First-principles data

When Ag2LuY (space group Fm-3m) is calculated with isotropic Eliashberg theory in r²SCAN, the isotropic Eliashberg Tc (r2SCAN) is 0.0 K.
When ordered ZrNI0.5Cl0.5 (space group Pmm2) is calculated with r²SCAN+rVV10, the total magnetic moment per atom is 0.00 μB/atom.
We ran PBEsol on Co2InP2 (space group I4/mmm) and found that its total magnetic moment per atom is 0.00 μB/atom.
When monoclinic B2S3 (space group P21/c) is calculated with r²SCAN with independent particles and HSE06's gap, the linear absorption coefficient at a wavelength of 589 nm is 0.00 per μm.
We ran PBEsol on PbSbTl2 (space group P4/nmm) and found that its average linear CTE at 300 K from full quasi-harmonic PBEsol calculations is 34.0 ppm/°C and its degree of cancellation of the positive part of the thermal expansion by negative-γ phonon modes at 300 K with the PBEsol functional is 0.0 %.
We ran r²SCAN+rVV10 on BaBiPbPd (space group Cmcm) and found that its computed band gap Eg is 0.00 eV.
We ran r2SCAN on CuKMnS2 (space group I-4m2) and found that its splitting between the top two valence bands at the VBM is 0.20 eV, its closest approach in energy of the next band to the lowest conduction band in the vicinity of the CBM is 0.15 eV and its closest approach in energy of the top valence band to the next lower band around the VBM is 0.07 eV.
When Ga2Se4Zn (space group P-42m) is calculated with r²SCAN+rVV10, the average volume per atom is 23.6 A^3/atom.